Computed values

| Crystal | System | Functional | Remark | Result |
|---|---|---|---|---|
| amorphous Si3N4 with 4.3×10¹⁴ cm⁻² NH2 and 4.3×10¹⁴ cm⁻² NH | reaction N-H* + SiH3Cl → N-SiH2Cl* + H2, surface cell area 1.16 nm² | HSE06-D3(BJ)//r²SCAN+rVV10 | r2SCAN+rVV10 missed its lab check on barriers; its edge-sharing tetrahedra may be unusually reactive; one patch of a glass that a learned potential made; other bonds change too; the slab has a lower form | activation barrier relative to the adsorbed state 1.60 eV; ΔE_TS (vs. separated reactants) 0.56 eV |
| O vacancy near the SiO2/Si0.75Ge0.25(001) interface, Si0.75Ge0.25 coherently strained to Si | 0.1 Å into the amorphous SiO2 from interface 1, total charge 0, reaction: Si-Si + H2O → Si-OH + H-Si | HSE06 + transition-state theory with a kT/h prefactor | one path at one site in one model; not checked against measurements | lg(k_f/s⁻¹), ZPE-corrected, at 125 °C -4.5; lg(k_f/s⁻¹), ZPE-corrected, at 400 °C 2.8; log10 of the backward rate constant in s⁻¹, including ZPE correction, at 125 °C -20.4; log10 of the backward rate constant in s⁻¹, including ZPE correction, at 400 °C -6.6 |
| amorphous InGaZnO4 cooled from the melt at 270 K/ps | O atom (bonded to 1 In, 1 Ga and 2 Zn; 3.25 Å from the defect) at interstitial H (charge -1; as H on metal; nearest metals In at 1.9 Å, In at 1.9 Å, Zn at 2.9 Å, Ga at 3.1 Å and Zn at 3.7 Å) | HSE06 on r²SCAN geometries | such values missed their lab check; a learned potential made the glass; usually not the lowest form at this charge | C_Q (e²qQ/h) of ¹⁷O 2.79 MHz |
| a-Ta2N | generated by melt quenching | DFT (PBEsol) | a learned potential made the glass | shortest N–N distance 2.45 Å; minimum N–Ta pair distance r_min 1.96 Å; shortest Ta–Ta distance 2.56 Å |